{"formula": "vanadium(III) sulfide", "sg": "P6322, hexagonal", "xc": "DFT (r2SCAN)", "calculated band gap [eV]": 0.2}
{"formula": "Bi2B3Br3", "sg": "I4/mcm, tetragonal", "xc": "hybrid DFT (HSE06)", "calculated band gap [eV]": 2.0}